Computed values

Compound & Case & Method & Remark & Average length of the bonds undergoing the stretching vibration [Å] \\
\hline
α-cristobalite SiO2(101) with 4.9 single silanols per nm² & band of the C-H stretch of CH bonded to two C and O (one mode per cell) at the reacting site after the step O-HfCl3* + iPrOH → O-HfCl2(OiPr)* + HCl (earlier: HfCl4 binds at O-H and loses Cl as HCl), 1.6 nm² cell & PBEsol & another conformer than in r2SCAN+rVV10; the product may have lower forms & 1.110 \\